Computed values

compound	space group	functional	shortest Mo–F distance [Å]	shortest Bi–F distance [Å]
bismuth molybdenum fluoride BiMo2F11	Ibam, #72	r²SCAN+U	1.99	2.34